According to DFT (PBEsol), Cd4GeSTe4 in I4mm has a theoretical density of 6.614 g cm⁻³, a mean nearest-neighbour (NN) spacing of 2.744 Å, a unit-cell parameter a of 4.079 Å, a unit-cell edge length c of 32.13 Å and a Cd-site bond length averaged over the 6 nearest neighbours of 3.040 Å.
According to r2SCAN+rVV10, PbAs<sub>4</sub>Se<sub>7</sub> in P-3m1, #164 has a CBM effective mass of 0.17 mₑ.
According to HSE12s, SrLa<sub>2</sub>Te<sub>2</sub>F<sub>4</sub> in I4/mmm, #139 (+2% axial strain along [001] at fixed cross-section) has a computed smallest direct gap of 1.368 eV.
According to optB88-vdW, ordered MgHf<sub>0.5</sub>Zr<sub>0.5</sub>RhGa in P-4m2, #115 has a DOS within ~0.2 eV of E<sub>F</sub> of 0.567 states/eV per atom.
According to DFT (PBEsol), Ba2PdTe in R-3m has a hole effective mass (harmonic mean over directions) of 0.213 mₑ.
According to MACE-MPA-0 (machine-learned potential), SrCaTi4O8 in Amm2 has a Hill shear modulus of 81.41 GPa, a modulus of elasticity (Hill average) of 211.9 GPa, a ν<sub>VRH</sub> of 0.301, a speed of sound (longitudinal, polycrystalline) of 7.827 km/s, a polycrystalline shear wave velocity of 4.174 km/s and a θ<sub>D</sub> from elastic constants of 617.7 K.
At the DFT (r2SCAN) level, indium gallium aluminum arsenide (In<sub>5</sub>GaAlAs<sub>7</sub>) in R3m, #160 shows a DOS within ~0.4 eV of E<sub>F</sub> of 0.442 states/eV per atom.
According to DFT (PBEsol), Sn3SeTe2 in I4/mmm (at 4 GPa) has a cell volume per atom of 27.6 Å^3/atom.
According to PBEsol+DMFT, MgMn₃SeSTe₂ in Cm, monoclinic (fixed MgCd₃SeSTe₂ cell) has a largest screened d-shell local moment in the paramagnetic phase of 4.849 μ_B and a largest instantaneous d-shell moment m<sub>inst</sub> of 4.864 μ_B.
According to MACE-MPA-0 (machine-learned potential), intermetallic Ba<sub>2</sub>PtNi<sub>3</sub> in R-3m, #166 has a bulk modulus K of 70 GPa.
According to hybrid DFT (HSE06), MgCd4S3Te2 in R3m has a computed band gap of 1.01 eV.
At the DFT (r2SCAN) level, intermetallic MoNiAg<sub>2</sub>Al<sub>6</sub> in Amm2, #38 (6 GPa) shows a DOS within ~0.2 eV of E<sub>F</sub> of 0.278 states/eV per atom.
At the DFT (PBEsol) level, intermetallic Y<sub>2</sub>HgAl in P4/mmm, #123 shows a cell volume per atom of 23.7 Å^3/atom.
According to N12, intermetallic Hf<sub>3</sub>VCo<sub>4</sub> in P4/mmm, #123 (remark: doubtful) has an E<sub>MAE</sub> (easy axis > 0) of -0.062 meV atom⁻¹.
According to PET-OMat-S (machine-learned potential), intermetallic V<sub>15</sub>Nb in Cmmm, #65 (remark: without LO-TO splitting) has an ω<sub>max</sub>(Γ) of 260 cm-1.
At the SevenNet-0 (machine-learned potential) level, intermetallic Zr<sub>3</sub>TaAu<sub>8</sub> in Immm, #71 shows a cell volume per atom of 18.8 Å^3/atom.
According to v2-sregTM, rhenium palladium silicide (RePd<sub>5</sub>Si) in P4/mmm, #123 has a net magnetization of 0.40 μB/atom.
According to hybrid DFT (HSE06), Pb<sub>5</sub>Ge<sub>3</sub>O<sub>8</sub> in Cm, #8 has a computed smallest direct gap of 2.692 eV.
At the r2SCAN+rVV10+SOC level, SrMg6Zn4 in P-6m2 shows a formation enthalpy of -0.13 eV per atom.
According to DFT (r2SCAN), KGaBiH in P3m1 has a theoretical density of 5.097 g cm⁻³, a mean nearest-neighbour (NN) spacing of 2.178 Å, a unit-cell parameter a of 4.467 Å and a unit-cell edge length c of 6.011 Å.
According to DFT (r2SCAN), intermetallic V<sub>5</sub>ReRu<sub>4</sub> in P4/mmm, #123 has a DOS within ~0.2 eV of E<sub>F</sub> of 1.340 states/eV per atom, a Hill shear modulus of 106.3 GPa, a modulus of elasticity (Hill average) of 282.6 GPa, a stiffness matrix element C11 of 408.9 GPa, a stiffness matrix element C12 of 213.3 GPa and a stiffness matrix element C13 of 208.7 GPa.
According to DFT (r2SCAN), intermetallic TiNbZn<sub>4</sub> in F-43m, #216 ((001)-plane biaxial strain: -3%) has a theoretical density of 7.861 g cm⁻³, a mean nearest-neighbour (NN) spacing of 2.562 Å, a shortest center-to-vertex distance in the Nb coordination polyhedron of 2.861 Å, a largest Nb–ligand distance in the first coordination shell of 3.024 Å and a strain perpendicular to the (001) plane of 2.283 %.
At the rVV10 level, AlN in Fm-3m (-0.75% uniaxial strain along [001]) shows a CBM effective mass of 0.39 mₑ.
At the rev-vdW-DF2 level, SeS<sub>2</sub> in P6<sub>3</sub>/mmc, #194 shows a cell volume per atom of 20.9 Å^3/atom.